Calculations on amorphous B51Si49 oxide with r2SCAN with HSE06's shift (remark: a learned potential made the glass) yield a computed optical band gap (Tauc) of 8.22 eV and a refractive index (633 nm) of 1.460.
Calculations on amorphous Si oxide with r2SCAN with HSE06's shift (remark: a learned potential made the glass) yield a computed optical band gap (Tauc) of 8.11 eV and a refractive index (633 nm) of 1.456.
Calculations on melt-quenched amorphous Si0.45Mg0.29Al0.17B0.09Ox with r2SCAN with HSE06's shift (remark: a learned potential made the glass) yield a computed optical band gap (Tauc) of 6.18 eV and a refractive index (633 nm) of 1.566.
Calculations on melt-quenched amorphous germanium-tellurium-selenium (20 at.% Ge, 30 at.% Te and 50 at.% Se) with r2SCAN with HSE06's shift (remark: a learned potential made the glass; this method failed a lab check: Tauc gap, between like materials) yield a computed optical band gap (Tauc) of 1.04 eV.
Calculations on melt-quenched amorphous Si-Zr-Y-O-N (cation ratio Si:Zr:Y = 67:17:16, N/(N+O) = 0.33) with r2SCAN with HSE06's shift (remark: a learned potential made the glass) yield a computed optical band gap (Tauc) of 4.10 eV and a refractive index (633 nm) of 1.885.
With r2SCAN with HSE06's shift, we obtain for melt-quenched amorphous Zn0.64W0.2Ge0.16Ox (remark: a learned potential made the glass) a computed optical band gap (Tauc) of 3.84 eV and a refractive index (633 nm) of 1.955.
Calculations on melt-quenched amorphous B0.68Y0.17P0.15Ox with r2SCAN with HSE06's shift (remark: a learned potential made the glass) yield a computed optical band gap (Tauc) of 7.06 eV and a refractive index (633 nm) of 1.602.
With r2SCAN with HSE06's shift, we obtain for melt-quenched amorphous arsenic-tellurium-selenium (30 at.% As, 50 at.% Te and 20 at.% Se) (remark: a learned potential made the glass; this method failed a lab check: Tauc gap, between like materials) a computed optical band gap (Tauc) of 0.813 eV.